DFT results

We ran r²SCAN+rVV10 on HfCl4 adsorbed on a full inhibitor layer of ethanethiol (bound by EtSH + OH* → C2H5S* + H2O; 3.3 per nm²), less one molecule per cell, on amorphous HfO2 surface with an OH density of 6.7 nm⁻² (A = 1.19 nm² per cell) (remark: one patch of a glass that a learned potential made) and found that its d_min(Cl_molecule–Hf_surface) is 2.78 Å, its d_min(Hf_molecule–O_surface) is 2.11 Å, its vertical position of the precursor's Hf atom relative to the topmost non-hydrogen atom of the unperturbed layer, positive above is -2.4 Å and its net Bader charge of the adsorbed molecule is -0.13 e.